When K2ZrH6 (P-62m, hexagonal) is calculated with HSE06, the elastic constant C13 is 11.10 GPa, the elastic constant C33 is 122.2 GPa, the elastic constant C44 is 17.66 GPa, the Poisson's ratio (Hill average) is 0.238, the longitudinal speed of sound in a polycrystal is 5.290 km/s and the transverse speed of sound in a polycrystal is 3.101 km/s. We ran r2SCAN on Hf2ZnN (R-3m) and found that its elastic constant C13 is 99.72 GPa, its elastic constant C33 is 235.7 GPa, its elastic constant C44 is 98.26 GPa, its Poisson's ratio (Hill average) is 0.245, its longitudinal speed of sound in a polycrystal is 4.862 km/s and its transverse speed of sound in a polycrystal is 2.824 km/s. We ran PBEsol on SrCo3Ga2 (P6/mmm, hexagonal) and found that its elastic constant C13 is 86.87 GPa, its elastic constant C33 is 217.6 GPa, its elastic constant C44 is 77.57 GPa, its largest spin moment on one atom is 0.644 μB, its Poisson's ratio (Hill average) is 0.275 and its longitudinal speed of sound in a polycrystal is 5.201 km/s. We ran LDA on Sr3Se2Te (P-3m1, trigonal) and found that its elastic constant C13 is 32.92 GPa, its elastic constant C33 is 72.21 GPa, its elastic constant C44 is 39.07 GPa, its Poisson's ratio (Hill average) is 0.243, its longitudinal speed of sound in a polycrystal is 4.118 km/s and its transverse speed of sound in a polycrystal is 2.401 km/s. We ran PBEsol on RuPt3Ni2 (P3m1, trigonal) and found that its elastic constant C13 is 195.1 GPa, its elastic constant C33 is 379.0 GPa, its elastic constant C44 is 49.16 GPa, its largest spin moment on one atom is 0.787 μB, its Poisson's ratio (Hill average) is 0.366 and its longitudinal speed of sound in a polycrystal is 4.745 km/s. When BaInGeH (P3m1, trigonal) is calculated with HISS, the elastic constant C13 is 19.73 GPa, the elastic constant C33 is 56.69 GPa, the elastic constant C44 is 35.55 GPa, the Poisson's ratio (Hill average) is 0.190, the longitudinal speed of sound in a polycrystal is 4.006 km/s and the transverse speed of sound in a polycrystal is 2.478 km/s. When CsKSe (P4_2/mmc, tetragonal) is calculated with SG4, the elastic constant C13 is 8.72 GPa, the elastic constant C33 is 25.21 GPa, the elastic constant C44 is 3.27 GPa, the Poisson's ratio (Hill average) is 0.340, the longitudinal speed of sound in a polycrystal is 2.581 km/s and the transverse speed of sound in a polycrystal is 1.272 km/s. We ran PBEsol on Sc2RhPd (P4/mmm, tetragonal) and found that its elastic constant C13 is 118.9 GPa, its elastic constant C33 is 176.7 GPa, its elastic constant C44 is 54.88 GPa, its Poisson's ratio (Hill average) is 0.358, its longitudinal speed of sound in a polycrystal is 5.125 km/s and its transverse speed of sound in a polycrystal is 2.410 km/s.